Calculated properties

crystal, symmetry, system, method, remark, result
ZrReSi, P-62m, r2SCAN structure, HSE06 + Boltzmann transport with a constant mean free path, the same calculation in r2SCAN missed its lab check; so anisotropic that a polycrystal's value can lie far from the mean, "low-field Hall coefficient R_0 for H ∥ a at T = 295 K 13.4 ×10⁻¹⁰ m³/C; low-field ordinary R_H (295 K, H ∥ c) 28.6 ×10⁻¹⁰ m³/C; ordinary Hall coefficient R_0 in the weak-field limit at 295 K, averaged over directions (negative for electron-like carriers) 18.4 ×10⁻¹⁰ m³/C"
gaseous Al(NEt2)2⁺, -, cation of: bis(diethylamido)aluminium, ωB97M-V//ωB97X-D3(BJ), -, ground-state multiplicity 1
bare W(110), -, "reaction ZrCp(NMe2)3 → C11H22N3Zr* + H* (by C-H scission; ZrCp(NMe2)3 = (cyclopentadienyl)tris(dimethylamido)zirconium), 1.13 nm² cell, gas at 10 Pa", transition-state theory on optB88-vdW//r2SCAN+rVV10, r2SCAN+rVV10 missed its lab check on sticking probabilities; crowded by its periodic images, log10 of the backward rate constant (s⁻¹) at 250 °C 3.1; log10 γ (γ = reaction probability per collision) at 250 °C 0.0
polar orthorhombic HfO2 doped with 6.25% La (cation-site basis) with both compensating (1.56%) and uncompensated (3.12%) vacancies on the O sites, -, "stress-free, one quasi-random Hf30La2O61 cell", r2SCAN+rVV10, -, ECN(La) 6.1; mean bond length of lanthanum atoms 2.411 Å; ECN(Hf) 6.5; mean bond length of hafnium atoms 2.129 Å; ECN(O) 3.3; mean bond length of oxygen atoms 2.133 Å
fluorinated (111) facet of bixbyite Y2O3 carrying 3.1 F per square nanometre, -, "reaction Y(hfac)2* + F* → Y vacancy + YF(hfac)2(g) at a top Y atom (originally bonded to 3 O and 3 F), 1.94 nm² cell", HSE06-D3(BJ)//r2SCAN+rVV10, not checked against measurements; a state may be metastable, etch product desorption energy 7.23 eV
helium–ruthenium neutral-atom pair in isolation, -, "lowest electronic state found, relative to the separate atoms", scalar-relativistic MP2, not checked against measurements, two-body interaction energy at 1.4 Å separation 2.193 eV; two-body interaction energy at 1.5 Å separation 1.511 eV; two-body interaction energy at 1.6 Å separation 1.118 eV; two-body interaction energy at 1.8 Å separation 0.763 eV; two-body interaction energy at 2 Å separation 0.507 eV; two-body interaction energy at 2.2 Å separation 0.324 eV
amorphous InGaZnO4, -, "O atom (bonded to 2 In and 2 Ga; to 2 In and 1 Ga without the defect; 3.55 Å from the defect) at interstitial H (charge +1; as a hydroxyl; nearest metals Ga at 2.5 Å, In at 2.7 Å, In at 2.8 Å, Ga at 3.1 Å and In at 3.1 Å)", DFT-r2SCAN, such values missed their lab check; a learned potential made the glass, ¹⁷O quadrupole coupling constant (C_Q) 3.86 MHz; η_Q 0.28
gaseous GaMe3(OMe2), -, name: (dimethyl ether)trimethylgallium, ωB97M-V//ωB97X-D3(BJ), not checked against measurements; the ion is at best metastable; a dipole-bound anion wouldn't show in this basis, adiabatic electron affinity (anion is a weakly bound complex of fragments) -0.55 eV
bare monoclinic HfO2(-111), -, "ordered monolayer of the phosphonic acid C10H6F17O3P (R-PO(OH)2 → RPO3H* + H*, R = 1H,1H,2H,2H-perfluorodecyl, H* on a surface anion), 3.44 molecules per nm², 3 per cell", rev-vdW-DF2, not checked against measurements, reaction energy per molecule relative to the uncoated surface and gas-phase molecules (negative = favorable) -3.68 eV; area-normalised energy of reaction between the uncoated substrate and the vapour (negative when exothermic) -12.6 eV/nm²
pyridine adsorbed on bare Ir(111), -, "coverage 0.98 per nm², intact", r2SCAN+rVV10, this method missed its lab check, E_ad (negative values indicate attraction to the surface) -2.22 eV
Zr5CuSb3, P63/mcm, r2SCAN structure, r2SCAN with spin–orbit coupling, -, "product of bulk resistivity and electron mean free path for current along a, with constant mean free path 43.2 ×10⁻¹⁶ Ω m²; product of bulk resistivity and electron mean free path for current along c, with constant mean free path 12.6 ×10⁻¹⁶ Ω m²; ρ_0λ from the directionally averaged conductivity in the constant-mean-free-path approximation 23.9 ×10⁻¹⁶ Ω m²"
4H-SiC, -, "N_C–F_C complex, 4H polytype, charge +1, spin 1/2, on the hexagonal site of C and the quasi-cubic site of C, about C1 symmetry", r2SCAN on HSE06 geometries, this charge is never the stable one, total spin-up minus spin-down population of the C atoms 0.26 electrons; total spin-up minus spin-down population of the F atoms 0.05 electrons; total spin-up minus spin-down population of the N atoms 0.00 electrons; total spin-up minus spin-down population of the Si atoms 0.69 electrons
beta-Si3N4, P63/m, "Hg on Si's site, in its lowest form at each charge", DFT-r2SCAN, not checked against measurements, "(0/-1) acceptor level above the valence band 0.43 eV; pressure coefficient of ε(0/-1) − E_V 0 meV/GPa; shift per unit pressure of the (0/-1) trap depth measured from the conduction band edge, E_C − E_T 15 meV/GPa"
surface dissociation step CH2NH* + * → CHNH* + H* on Al/Ni-terminated NiAl(110), -, -, harmonic transition-state theory on optB88-vdW//rev-vdW-DF2, the same calculation in rev-vdW-DF2 missed its lab check on barriers, "log10 k_fwd (s⁻¹) at 200 °C 8.0; log10 k_fwd (s⁻¹) at 300 °C 9.0; log10 k_fwd (s⁻¹) at 400 °C 9.6; log10 k_b (s⁻¹ per site, unit coverages) at 300 °C 8.3; log10 of the reaction probability per gas-surface collision at 300 °C 0.0"
amorphous SiO2 with one OH group to six Si (modelled as Si36O75H6), -, "reaction Si-O + HF → Si-F + H-O of one molecule with one Si-O bond, at one 1.61 Å bond picked as typical, with the attacked Si bonded to 4 O, and the leaving O to 2 Si at an angle of 156° to the bond, in the product", r2SCAN+rVV10, the glass is a bond-switching model; the attacked bond doesn't fully break, atoms-in-molecules (AIM) charge on the Si undergoing attack 3.28 e; leaving O Bader charge -1.53 e; Bader charge on the F atom of the molecule -0.86 e; Bader charge q(H) of the transferred atom 0.71 e
gas-phase negative ion formation via e⁻ + HONO → N(OH) + O⁻, -, parent molecule: nitrous acid, PBE0-D3(BJ)//ωB97X-D3(BJ), not checked against measurements, thermodynamic energy threshold E_thr at 0 K 3.97 eV
ZrO2 in the polar orthorhombic Pca2_1 phase, -, "(011) film at -2% biaxial strain, single domain, axis 1 the long one and 3 along the polarization as counted from fluorite", DFT-r2SCAN, not checked against measurements, piezoelectric coefficient e33 -1.56 C/m2; piezoelectric coefficient e31 -1.15 C/m2; piezoelectric coefficient e32 -1.67 C/m2; piezoelectric coefficient e15 -0.09 C/m2; piezoelectric coefficient e24 0.88 C/m2
the gas-phase reaction NiCp2 → NiCp + Cp, -, -, a collision-limit estimate on PBE0-D3(BJ), not checked against measurements, "upper-bound log10 k(p→∞) at 200 °C, with k in s⁻¹ -17.4; upper-bound log10 k(p→∞) at 300 °C, with k in s⁻¹ -10.8; upper-bound log10 k(p→∞) at 400 °C, with k in s⁻¹ -6.2"
gas-phase DEA reaction InFBr + e⁻ → InBr⁻ + F, -, -, B2GP-PLYP-D3(BJ)//ωB97X-D3(BJ), not checked against measurements, thermodynamic energy threshold E_thr at 0 K 2.16 eV
gallium-doped wurtzite AlN (16.7% of cation sites), -, "stress-free, one quasi-random Al40Ga8N48 cell, uniform polarization reversal through the layered hexagonal structure", DFT-PBEsol, not checked against measurements, "polarization reversal barrier 256.5 meV per formula unit; ΔE between final and initial polarization states, E_final − E_initial, with dopants kept on their original sites 0.0 meV per formula unit"
"dried a-SiO2 with strained, exposed Si sites and 1.4 free OH/nm²", -, "reaction MoOCl4 → MoOCl2* + Cl* + Cl* (in which further bonds part too, opening one of the surface's Si-O bonds), 1.45 nm² cell", r2SCAN+rVV10, one patch of a glass that a learned potential made; other bonds change too; the slab has a lower form, "r(Mo–O) for the bond formed, product structure 1.87 Å; r(Cl–Si) for the bond formed, product structure 2.03 Å"
interstitial As at the Σ5 (310)[001] symmetric tilt grain boundary in diamond-cubic Si, -, "most stable interstitial site, charge 0, one solute atom per 0.94 nm²", DFT-r2SCAN, not checked against measurements, energy of the segregated solute minus that of the solute on an interstitial site in bulk Si -1.54 eV
"Si0.5Ge0.5(100)-(2×1), with one F on each dimer atom", -, "etch step (*Si)GeF3 + *Si-F → *Si + *Si + GeF4(g) (GeF4 leaving, with a neighbour's F; once the site has reacted with 2 F2), at a site where one Ge atom starts bonded to F at 1.70, F at 1.74, F at 1.75, Si at 2.38 Å, 1.22 nm² cell", RPBE//r2SCAN+rVV10, r2SCAN+rVV10 missed its lab check on barriers; a higher saddle may lie on the way; a lower path may exist; one random arrangement of the alloy; other bonds change too; the saddle covers only a later part of the step; the saddle covers only part of the step, reverse activation energy from an intermediate 0.74 eV
the reaction SiH4* → SiH3* + H* on Si-terminated tetragonal MoSi2(112) precovered with 14.5 F per nm², -, 1.24 nm² cell, harmonic transition-state theory on rev-vdW-DF2, "this method missed its lab check on clean surfaces' barriers; the layer has a lower arrangement that the search missed; the barrier may be too high, as the path starts above the reactants' lowest state; the saddle has no imaginary mode on a rigid slab; the surface itself rearranges; the layer rearranges into a higher form than its reference, and a lower one may exist; may include a further rebuilding of the surface", "log10 γ (reaction probability per gas-phase collision with the surface, no blocking by the layer, 300 °C) -11.7"
"thermal ALD of Ni2Si on Ni-terminated δ-Ni2Si(100) (axes b < a < c) from Ni(dmap)2, then SiH4, then H2", -, "doses: 10 Pa for 2 s then 100 Pa for 10 s then 100 Pa for 10 s, with 5 s purges, dmap: 1-dimethylamino-2-propoxide", a mean-field microkinetic model on optB88-vdW//rev-vdW-DF2 (worse than guessing on published processes), "this model missed its lab check; growth from the precursor alone may be false; the model has no sink for the precursor's carbon, so any that stays limits growth; saturation is unsure, as dense layers rebuild the surface; no growth of Ni2Si, with solid Si3N4 favoured; that may be false, as this functional puts deposition too far uphill; not yet steady", "net GPC (Ni, 100 °C) 0.10 atoms/nm²; net GPC (Si, 100 °C) 0.21 atoms/nm²"
"CNH(a) → NH(a) + C(a), CoAl(110), Al/Co termination", -, -, optB88-vdW//rev-vdW-DF2, not checked against measurements, reaction energy at infinite separation of the adsorbed species -0.24 eV
the reaction CH3CH(CH3)OH* → CH3CH(CH3)O* + H* on Al-terminated Al3Ti(110), -, -, harmonic transition-state theory on r2SCAN+rVV10//rev-vdW-DF2, the same calculation in rev-vdW-DF2 missed its lab check on barriers, "log10 k_fwd (s⁻¹) at 200 °C 7.4; log10 k_fwd (s⁻¹) at 300 °C 8.4; log10 k_fwd (s⁻¹) at 400 °C 9.0; log10 k_b (s⁻¹ per site, unit coverages) at 300 °C 0.3; log10 of the reaction probability per gas-surface collision at 300 °C -0.6"
amorphous indium gallium zinc oxide with an atomic ratio of In:Ga:Zn = 2:1:1, -, "In atom (bonded to 5 O; 3.30 Å from the defect) at interstitial H (charge -1; as H on metal; nearest metals Zn at 1.7 Å, Zn at 1.7 Å, In at 2.5 Å, Ga at 3.0 Å and Zn at 3.2 Å)", HSE06 on r2SCAN geometries, "such values missed their lab check, which had only other elements; a learned potential made the glass; usually not the lowest form at this charge", ¹¹⁵In quadrupolar coupling constant C_Q 295 MHz
zero-bias junction of w-Al0.75Y0.25N(0001) with Si-terminated CoSi2(111) on both sides, -, "8 cation planes thick, ordered alloy with zigzag chains of the rarer cation, fluorite-type CoSi2 strained to fit the film, abrupt single-domain model, at the interface that the polarization points toward", r2SCAN+rVV10, not checked against measurements; an electrode reconstructed, area-normalised count of contacts from film yttrium to electrode silicon 10.7 per nm²; shortest Y(film)–Si(electrode) distance 2.99 Å; mean separation of film Y and electrode Si atoms in contact across the interface 3.14 Å; area-normalised count of contacts from film yttrium to electrode cobalt 8.1 per nm²; shortest Y(film)–Co(electrode) distance 3.32 Å; mean separation of film Y and electrode Co atoms in contact across the interface 3.35 Å
reaction Ru(chd)(CO)3* + O* → Ru(cyclo[CH2CHCHCHCHCH])(CO)3* + OH* on Ru(10-15), -, "chd: 1,3-cyclohexadiene", r2SCAN+rVV10//rev-vdW-DF2, "the same calculation in rev-vdW-DF2 missed its lab check; the barrier may be far too high, as the path may not begin at the reactant's lowest pose", activation energy relative to the separately adsorbed reactants 1.52 eV
oxygen vacancy near the a-La2O3/a-SiO2 interface, -, "1.8 Å into the amorphous La2O3 from interface 1, total charge 0, reaction: the O vacancy + H2 → 2 H on its cations", DFT-r2SCAN, one path at one site in one model; the products have a lower arrangement; a lower spin state wasn't relaxed; not checked against measurements, "activation energy for the reverse reaction, E_a,r 2.47 eV; energy of the final state relative to the initial state -2.26 eV"
gaseous Ir(O)H2, -, name: dihydridooxoiridium, ωB97X-D3(BJ), -, Hirshfeld charge on Ir 0.30 e; Hirshfeld charge on O -0.24 e; Hirshfeld charge q(H) per atom -0.03 e; spin population (Hirshfeld) of the iridium atom 0.64; spin population (Hirshfeld) of the oxygen atom 0.36; Hirshfeld spin on each H 0.00